[PBEsol] rhombohedral InNa₃Cl₆ [R3] (remark: doubtful): reciprocal of the direction-averaged inverse hole effective mass = 3.628 mₑ
[r2SCAN] In6WO12 [R-3], +1.6% biaxial strain in the (10-10) plane (remark: doubtful): reciprocal of the direction-averaged inverse hole effective mass = 6.661 mₑ